r²SCAN run on Ag3Ga2Al4 in P-3m1, spin-orbit: if heavy finished: logarithmic mean energy of the phonons that couple in r2SCAN, with any correction for spin-orbit coupling = 14.8 meV, London penetration depth without defects in r2SCAN, with any correction for spin-orbit coupling = 32 nm, coherence length without defects in r2SCAN, with any correction for spin-orbit coupling = 1892 nm, product of λ and the phonons' mean square energy in r2SCAN, with any correction for spin-orbit coupling = 174 meV²
r²SCAN run on In3O in P-3m1, spin-orbit: if heavy finished: logarithmic mean energy of the phonons that couple in r2SCAN, with any correction for spin-orbit coupling = 6.3 meV, London penetration depth without defects in r2SCAN, with any correction for spin-orbit coupling = 45 nm, coherence length without defects in r2SCAN, with any correction for spin-orbit coupling = 89 nm, spread of the superconducting gap over the Fermi surface in r2SCAN, with any correction for spin-orbit coupling = 32 %, product of λ and the phonons' mean square energy in r2SCAN, with any correction for spin-orbit coupling = 114 meV²
r²SCAN run on TiNb2B in Pmmn, spin-orbit: if heavy finished: logarithmic mean energy of the phonons that couple in r2SCAN, with any correction for spin-orbit coupling = 15.9 meV, London penetration depth without defects = 54 nm, coherence length without defects in r2SCAN, with any correction for spin-orbit coupling = 26 nm, spread of the superconducting gap over the Fermi surface in r2SCAN, with any correction for spin-orbit coupling = 54 %, product of λ and the phonons' mean square energy in r2SCAN, with any correction for spin-orbit coupling = 453 meV²
r²SCAN run on Li2MgB4 in R-3m, spin-orbit: if heavy finished: logarithmic mean energy of the phonons that couple in r2SCAN, with any correction for spin-orbit coupling = 59.1 meV, London penetration depth without defects in r2SCAN, with any correction for spin-orbit coupling = 50 nm, coherence length without defects in r2SCAN, with any correction for spin-orbit coupling = 70 nm, spread of the superconducting gap over the Fermi surface in r2SCAN, with any correction for spin-orbit coupling = 197 %, product of λ and the phonons' mean square energy in r2SCAN, with any correction for spin-orbit coupling = 2535 meV²
r²SCAN run on Cs2Ag in P2_1/m, spin-orbit: if heavy finished: logarithmic mean energy of the phonons that couple in r2SCAN, with any correction for spin-orbit coupling = 3.5 meV, product of λ and the phonons' mean square energy = 3 meV²
r²SCAN run on ScZr2Nb5Cu4 in P4/mmm, spin-orbit: if heavy finished: logarithmic mean energy of the phonons that couple in r2SCAN, with any correction for spin-orbit coupling = 13.5 meV, London penetration depth without defects in r2SCAN, with any correction for spin-orbit coupling = 59 nm, coherence length without defects in r2SCAN, with any correction for spin-orbit coupling = 30 nm, spread of the superconducting gap over the Fermi surface in r2SCAN, with any correction for spin-orbit coupling = 76 %, product of λ and the phonons' mean square energy in r2SCAN, with any correction for spin-orbit coupling = 263 meV²
r²SCAN run on Mo2TcSi in P42/mmc, spin-orbit: if heavy finished: logarithmic mean energy of the phonons that couple in r2SCAN, with any correction for spin-orbit coupling = 22.0 meV, London penetration depth without defects in r2SCAN, with any correction for spin-orbit coupling = 41 nm, coherence length without defects in r2SCAN, with any correction for spin-orbit coupling = 152 nm, spread of the superconducting gap over the Fermi surface in r2SCAN, with any correction for spin-orbit coupling = 53 %, product of λ and the phonons' mean square energy in r2SCAN, with any correction for spin-orbit coupling = 344 meV²
r²SCAN run on CoGe2 in Fm-3m, spin-orbit: if heavy finished: logarithmic mean energy of the phonons that couple in r2SCAN, with any correction for spin-orbit coupling = 15.6 meV, London penetration depth without defects in r2SCAN, with any correction for spin-orbit coupling = 43 nm, coherence length without defects in r2SCAN, with any correction for spin-orbit coupling = 304 nm, spread of the superconducting gap over the Fermi surface in r2SCAN, with any correction for spin-orbit coupling = 62 %, product of λ and the phonons' mean square energy in r2SCAN, with any correction for spin-orbit coupling = 200 meV²
r²SCAN run on ScMo2C2H in Imm2, spin-orbit: if heavy finished: logarithmic mean energy of the phonons that couple in r2SCAN, with any correction for spin-orbit coupling = 25.6 meV, London penetration depth without defects in r2SCAN, with any correction for spin-orbit coupling = 60 nm, coherence length without defects in r2SCAN, with any correction for spin-orbit coupling = 33 nm, spread of the superconducting gap over the Fermi surface in r2SCAN, with any correction for spin-orbit coupling = 52 %, product of λ and the phonons' mean square energy in r2SCAN, with any correction for spin-orbit coupling = 1511 meV²
r²SCAN run on PdV2S6 in C2/m, spin-orbit: if heavy finished: logarithmic mean energy of the phonons that couple in r2SCAN, with any correction for spin-orbit coupling = 19.0 meV, product of λ and the phonons' mean square energy in r2SCAN, with any correction for spin-orbit coupling = 121 meV²
r²SCAN run on CrRu3B8 in Pmm2, spin-orbit: if heavy finished: logarithmic mean energy of the phonons that couple in r2SCAN, with any correction for spin-orbit coupling = 33.9 meV, product of λ and the phonons' mean square energy in r2SCAN, with any correction for spin-orbit coupling = 503 meV²
r²SCAN run on Nb3B2C2 in R-3m, spin-orbit: if heavy finished: logarithmic mean energy of the phonons that couple in r2SCAN, with any correction for spin-orbit coupling = 29.1 meV, London penetration depth without defects in r2SCAN, with any correction for spin-orbit coupling = 46 nm, coherence length without defects in r2SCAN, with any correction for spin-orbit coupling = 126 nm, spread of the superconducting gap over the Fermi surface in r2SCAN, with any correction for spin-orbit coupling = 48 %, product of λ and the phonons' mean square energy in r2SCAN, with any correction for spin-orbit coupling = 997 meV²
r²SCAN run on La3Pd4 in R-3, spin-orbit: if heavy finished: logarithmic mean energy of the phonons that couple in r2SCAN, with any correction for spin-orbit coupling = 7.8 meV, London penetration depth without defects in r2SCAN, with any correction for spin-orbit coupling = 95 nm, coherence length without defects in r2SCAN, with any correction for spin-orbit coupling = 493 nm, product of λ and the phonons' mean square energy = 44 meV²
r²SCAN run on CaAl3 in R-3m, spin-orbit: if heavy finished: logarithmic mean energy of the phonons that couple in r2SCAN, with any correction for spin-orbit coupling = 19.6 meV, London penetration depth without defects in r2SCAN, with any correction for spin-orbit coupling = 55 nm, coherence length without defects in r2SCAN, with any correction for spin-orbit coupling = 427 nm, spread of the superconducting gap over the Fermi surface in r2SCAN, with any correction for spin-orbit coupling = 33 %, product of λ and the phonons' mean square energy in r2SCAN, with any correction for spin-orbit coupling = 287 meV²
r²SCAN run on La2CuSi3 in P-6m2, spin-orbit: if heavy finished: logarithmic mean energy of the phonons that couple in r2SCAN, with any correction for spin-orbit coupling = 19.3 meV, London penetration depth without defects in r2SCAN, with any correction for spin-orbit coupling = 62 nm, coherence length without defects in r2SCAN, with any correction for spin-orbit coupling = 520 nm, spread of the superconducting gap over the Fermi surface in r2SCAN, with any correction for spin-orbit coupling = 72 %, product of λ and the phonons' mean square energy in r2SCAN, with any correction for spin-orbit coupling = 295 meV²
r²SCAN run on Zr5Al3 in P-3m1, spin-orbit: if heavy finished: logarithmic mean energy of the phonons that couple in r2SCAN, with any correction for spin-orbit coupling = 15.6 meV, London penetration depth without defects in r2SCAN, with any correction for spin-orbit coupling = 100 nm, coherence length without defects = 130 nm, spread of the superconducting gap over the Fermi surface in r2SCAN, with any correction for spin-orbit coupling = 34 %, product of λ and the phonons' mean square energy in r2SCAN, with any correction for spin-orbit coupling = 174 meV²
r²SCAN run on BaAlGe in P63/mmc, spin-orbit: if heavy finished: logarithmic mean energy of the phonons that couple in r2SCAN, with any correction for spin-orbit coupling = 7.1 meV, London penetration depth without defects in r2SCAN, with any correction for spin-orbit coupling = 87 nm, coherence length without defects in r2SCAN, with any correction for spin-orbit coupling = 34 nm, spread of the superconducting gap over the Fermi surface in r2SCAN, with any correction for spin-orbit coupling = 25 %, product of λ and the phonons' mean square energy in r2SCAN, with any correction for spin-orbit coupling = 152 meV², depairing current density without defects = 38 MA/cm²
r²SCAN run on Nb2InN in P6_3/mmc, spin-orbit: if heavy finished: logarithmic mean energy of the phonons that couple in r2SCAN, with any correction for spin-orbit coupling = 18.8 meV, London penetration depth without defects in r2SCAN, with any correction for spin-orbit coupling = 55 nm, coherence length without defects in r2SCAN, with any correction for spin-orbit coupling = 36 nm, spread of the superconducting gap over the Fermi surface in r2SCAN, with any correction for spin-orbit coupling = 40 %, product of λ and the phonons' mean square energy in r2SCAN, with any correction for spin-orbit coupling = 748 meV², depairing current density without defects = 94 MA/cm²
r²SCAN run on Ba3O2 in P4/nmm, spin-orbit: if heavy finished: logarithmic mean energy of the phonons that couple in r2SCAN, with any correction for spin-orbit coupling = 9.5 meV, London penetration depth without defects in r2SCAN, with any correction for spin-orbit coupling = 89 nm, coherence length without defects in r2SCAN, with any correction for spin-orbit coupling = 1823 nm, product of λ and the phonons' mean square energy in r2SCAN, with any correction for spin-orbit coupling = 88 meV²
r²SCAN run on SrRh2B2 in Fddd, spin-orbit: if heavy finished: logarithmic mean energy of the phonons that couple in r2SCAN, with any correction for spin-orbit coupling = 26.7 meV, product of λ and the phonons' mean square energy in r2SCAN, with any correction for spin-orbit coupling = 305 meV²
r²SCAN run on In4O in P-3m1, spin-orbit: if heavy finished: logarithmic mean energy of the phonons that couple in r2SCAN, with any correction for spin-orbit coupling = 6.1 meV, London penetration depth without defects in r2SCAN, with any correction for spin-orbit coupling = 41 nm, coherence length without defects in r2SCAN, with any correction for spin-orbit coupling = 199 nm, spread of the superconducting gap over the Fermi surface in r2SCAN, with any correction for spin-orbit coupling = 27 %, product of λ and the phonons' mean square energy in r2SCAN, with any correction for spin-orbit coupling = 83 meV²
r²SCAN run on TiNbV3Mo in R3m, spin-orbit: if heavy finished: logarithmic mean energy of the phonons that couple in r2SCAN, with any correction for spin-orbit coupling = 19.9 meV, London penetration depth without defects in r2SCAN, with any correction for spin-orbit coupling = 74 nm, coherence length without defects in r2SCAN, with any correction for spin-orbit coupling = 29 nm, spread of the superconducting gap over the Fermi surface in r2SCAN, with any correction for spin-orbit coupling = 54 %, product of λ and the phonons' mean square energy in r2SCAN, with any correction for spin-orbit coupling = 378 meV², thermodynamic critical field at 0 K = 118 mT
r²SCAN run on Zr3NbNi2 in Fd-3m, spin-orbit: if heavy finished: logarithmic mean energy of the phonons that couple in r2SCAN, with any correction for spin-orbit coupling = 12.5 meV, London penetration depth without defects in r2SCAN, with any correction for spin-orbit coupling = 139 nm, coherence length without defects = 8 nm, spread of the superconducting gap over the Fermi surface in r2SCAN, with any correction for spin-orbit coupling = 25 %, product of λ and the phonons' mean square energy in r2SCAN, with any correction for spin-orbit coupling = 258 meV²
r²SCAN run on Li2Pd2H3 in P4/mmm, spin-orbit: if heavy finished: logarithmic mean energy of the phonons that couple in r2SCAN, with any correction for spin-orbit coupling = 35.4 meV, London penetration depth without defects in r2SCAN, with any correction for spin-orbit coupling = 50 nm, coherence length without defects in r2SCAN, with any correction for spin-orbit coupling = 96 nm, spread of the superconducting gap over the Fermi surface in r2SCAN, with any correction for spin-orbit coupling = 108 %, product of λ and the phonons' mean square energy in r2SCAN, with any correction for spin-orbit coupling = 2192 meV²
r²SCAN run on Sc4S3 in R-3m, spin-orbit: if heavy finished: logarithmic mean energy of the phonons that couple in r2SCAN, with any correction for spin-orbit coupling = 19.2 meV, London penetration depth without defects in r2SCAN, with any correction for spin-orbit coupling = 93 nm, coherence length without defects in r2SCAN, with any correction for spin-orbit coupling = 2668 nm, product of λ and the phonons' mean square energy in r2SCAN, with any correction for spin-orbit coupling = 190 meV²
r²SCAN run on NiGa2 in Fm-3m, spin-orbit: if heavy finished: logarithmic mean energy of the phonons that couple in r2SCAN, with any correction for spin-orbit coupling = 15.1 meV, London penetration depth without defects in r2SCAN, with any correction for spin-orbit coupling = 28 nm, coherence length without defects in r2SCAN, with any correction for spin-orbit coupling = 2467 nm, product of λ and the phonons' mean square energy in r2SCAN, with any correction for spin-orbit coupling = 137 meV²
r²SCAN run on Cs7Ag4 in C2/m, spin-orbit: if heavy finished: logarithmic mean energy of the phonons that couple in r2SCAN, with any correction for spin-orbit coupling = 3.1 meV, product of λ and the phonons' mean square energy = 4 meV²
r²SCAN run on MgCu3H in Pm-3m, spin-orbit: if heavy finished: logarithmic mean energy of the phonons that couple in r2SCAN, with any correction for spin-orbit coupling = 26.1 meV, London penetration depth without defects in r2SCAN, with any correction for spin-orbit coupling = 42 nm, coherence length without defects in r2SCAN, with any correction for spin-orbit coupling = 11 nm, spread of the superconducting gap over the Fermi surface in r2SCAN, with any correction for spin-orbit coupling = 132 %, product of λ and the phonons' mean square energy in r2SCAN, with any correction for spin-orbit coupling = 1670 meV²
r²SCAN run on Sc2Tc3Ni in R-3m, spin-orbit: if heavy finished: logarithmic mean energy of the phonons that couple in r2SCAN, with any correction for spin-orbit coupling = 18.5 meV, London penetration depth without defects in r2SCAN, with any correction for spin-orbit coupling = 46 nm, coherence length without defects in r2SCAN, with any correction for spin-orbit coupling = 199 nm, spread of the superconducting gap over the Fermi surface in r2SCAN, with any correction for spin-orbit coupling = 77 %, product of λ and the phonons' mean square energy in r2SCAN, with any correction for spin-orbit coupling = 232 meV², depairing current density without defects = 24 MA/cm²
r²SCAN run on Zr2Zn in I4/mmm, spin-orbit: if heavy finished: logarithmic mean energy of the phonons that couple in r2SCAN, with any correction for spin-orbit coupling = 11.5 meV, London penetration depth without defects in r2SCAN, with any correction for spin-orbit coupling = 63 nm, coherence length without defects in r2SCAN, with any correction for spin-orbit coupling = 91 nm, spread of the superconducting gap over the Fermi surface in r2SCAN, with any correction for spin-orbit coupling = 32 %, product of λ and the phonons' mean square energy in r2SCAN, with any correction for spin-orbit coupling = 158 meV²
r²SCAN run on Mg2InB2 in R-3m, spin-orbit: if heavy finished: logarithmic mean energy of the phonons that couple in r2SCAN, with any correction for spin-orbit coupling = 16.8 meV, London penetration depth without defects in r2SCAN, with any correction for spin-orbit coupling = 34 nm, coherence length without defects in r2SCAN, with any correction for spin-orbit coupling = 2518 nm, product of λ and the phonons' mean square energy in r2SCAN, with any correction for spin-orbit coupling = 615 meV²
r²SCAN run on CoNi4Zn2Si8 in I4/mmm, spin-orbit: if heavy finished: logarithmic mean energy of the phonons that couple in r2SCAN, with any correction for spin-orbit coupling = 18.9 meV, London penetration depth without defects in r2SCAN, with any correction for spin-orbit coupling = 44 nm, coherence length without defects in r2SCAN, with any correction for spin-orbit coupling = 2059 nm, product of λ and the phonons' mean square energy in r2SCAN, with any correction for spin-orbit coupling = 272 meV²